DFT results

Calculations on LiPdF4 (space group P21/c) with DFT-HSE06 yield a sizes of the largest moments within atomic spheres (Pd) of 0.61 μB. With r2SCAN+rVV10, we obtain for InIrBr6 (space group C2) an electron mass within layers of 3.0 m_e, an electron density of states mass of 4.4 m_e, an effective density of conduction states at 300 K of 2.3e+20 per cm³, a distance to the next conduction band of 0.17 eV, a hole mass of 1.8 m_e and a hole mass within layers of 2.0 m_e.